Computed values

- Ca4Sb2Se (P-6m2, hexagonal), Sn(Sb) defect, 12.5% Sn: HSE06@PBE calculated energy separation between the highest filled and lowest empty states 0.757 eV, net spin magnetic moment per cell 1 μ_B, maximum local spin moment 0.043 μ_B
- In4Se3S (P3m1, trigonal), neutral v(In) defect (site 1 of 4), 32-atom cell: DFT-LDA calculated energy separation between the highest filled and lowest empty states 0.000 eV
- Al6PAs5 (Pm, monoclinic), neutral As(Al) defect (site 5 of 6), 24-atom cell: HSE03 (remark: doubtful: the step to a band edge, which was taken from another method's bands, may not hold here) calculated energy separation between the highest filled and lowest empty states 0.084 eV
- ScAlN2 (C2/m, monoclinic), neutral v(N) defect, under +1% of biaxial strain in the (11-20) plane ({110} on the underlying cubic axes), 36-atom cell: DFT-LDA calculated energy separation between the highest filled and lowest empty states 0.000 eV